Simulation summary

GGA-PBEsol run on intermetallic AgSn₅ (Cmmm, No. 65) (remark: doubtful: it relaxed to a cell whose proportions differ from the given one's by over 8%) finished: heat of formation = 0.03 eV/atom
HSE run on intermetallic TiNbMnRu (P4mm, No. 99) finished: DOS near EF (about ±0.2 eV) = 0.216 states/eV per atom
r2SCAN+rVV10 run on titanium ruthenium boride (Ti₂RuB₂) (P4/mbm, No. 127) finished: DOS near EF (about ±0.2 eV) = 0.188 states/eV per atom
GGA-PBEsol run on intermetallic AgAl (C2/m, No. 12), Oᵢ[0] defect, supercell of 24 atoms finished: DOS near EF (about ±0.4 eV) = 0.261 states/eV per atom
HSEsol run on Mg8O2AsS5 (Cm), far pair (remark: doubtful: it includes the strain energy of another functional's geometry) finished: pair association energy (negative favors association) = 0.079 eV
N12 run on CuWO₄ (copper tungstate) (P2₁/c, No. 14), (0 0 1) facet, 7.9-Å-thick slab (remark: not the ground state; doubtful: the gap is so narrow that the bands may be crossed or inverted) finished: computed energy band gap = 0.05 eV; vs expt.: bulk CuWO4 (P-1): band gap 2.3 eV
r²SCAN run on CuGePSe (R3m, No. 160), Se_Cu[0] defect, vs. pure elements, 28 atoms/cell finished: defect formation energy = 2.68 eV
PET-OMat-S (machine-learned potential) run on Sr2Ni3 (Immm) finished: bulk elastic modulus = 51 GPa
GAM run on Bi6SeS5Te3 (Cm) (remark: doubtful: it includes the strain energy of another functional's geometry) finished: mixing enthalpy with respect to R-3m Bi₂Se₂Te and R-3m Bi₂S₂Te = 0.128 meV atom⁻¹
DFT-LDA run on intermetallic FeCoNi₃ (Cmcm, No. 63) finished: magnetic moment per atom = 1.22 μB/atom
AK13 run on MgZnGa₂Al₂O₈ (Imm2, No. 44) (remark: doubtful) finished: direction-averaged hole mass mh (harmonic mean) = 2.175 m₀
DFT-LDA run on Ga₆Te₃Se₂S (Cm, No. 8), V_Se[0] defect (site 2 of 2), vs. pure elements, 36 atoms/cell (remark: doubtful: it includes the strain energy of another functional's geometry) finished: defect formation energy = 3.04 eV
MEAM (force field) run on Fe7Co (Fm-3m) finished: cell volume per atom = 11.7 Å³/atom
r²SCAN run on In₃Ga₂PSb₄ (Imm2, No. 44), (1 0 0) facet, 8.8-Å-thick slab finished: E_vac − E_CBM = 3.97 eV
HSE12s run on cadmium zinc sulfide (Cd₃Zn₂S₅) (Imm2, No. 44), (1 0 0) facet, 7.9-Å-thick slab finished: computed energy band gap = 3.01 eV
SCAN+rVV10 run on intermetallic Mo₂Pd₃ (I4/mmm, No. 139), (1 1 0) facet, 7.7-Å-thick slab (remark: doubtful: it includes the strain energy of another functional's geometry) finished: surface energy σ = 2.56 J/m²